First-principles data

With r2SCAN, we obtain for zinc-blende GeC(100) [No. 216] (remark: may be polar) a surface energy of 2.26 J/m2.
With r2SCAN+rVV10, we obtain for Na3Y3(BO3)4 [No. 186] a bulk modulus of 82 GPa.
Calculations on Ba5W2N7 [P-1] with r2SCAN yield a bulk modulus of 61 GPa.
With r2SCAN, we obtain for Ba2SiTe4 [No. 4] a shear modulus of 10 GPa and a Young's modulus of 26 GPa.
Calculations on Hf4AlC2 [No. 63] with r2SCAN yield a density of 11.38 g/cm³, an energy above competing phases of 69 meV/atom, a cohesive energy of 7.06 eV/atom and a states at Fermi level of 0.39 per eV per atom.
Calculations on Bi2Si2O7 [No. 12] with r2SCAN with the gap of HSE06, with independent particles yield a highest principal long-wave refractive index of 2.01 and an energy of the single oscillator that stands for its dispersion of 8.6 eV.
With r2SCAN+U+rVV10, we obtain for Sc2Ti2O7 [No. 12] a net magnetic moment of 0.00 μB/atom.
Calculations on HgSn3SbP [No. 11] with Eliashberg theory (on r2SCAN's linear response, with PBEsol's spin-orbit correction) yield a Sommerfeld coefficient γ in r2SCAN, with any correction for spin-orbit coupling of 7.97 mJ/(mol K²), a superconducting temperature by anisotropic Eliashberg theory in r2SCAN, with any correction for spin-orbit coupling of 3.2 K, an electron-phonon coupling λ of 0.86, a superconducting temperature by isotropic Eliashberg theory of 3.2 K, a spread of the superconducting gap over the Fermi surface in r2SCAN, with any correction for spin-orbit coupling of 21 % and a London penetration depth without defects in r2SCAN, with any correction for spin-orbit coupling of 81 nm.